C-for-Si substitution in the near-interface region of SiO₂ on polar-oriented 4H-SiC, 4H-SiC(0001̄)/SiO₂, C face, interface 2, 3.8 Å inside the SiC, site coordination 4 C; HISS (remark: one site in one model; one charge is only metastable; its depth differs with its charge; the same calculation in HSE06 missed its lab check); thermodynamic transition level ε(+1/0) relative to the 4H-SiC valence band maximum -0.01 eV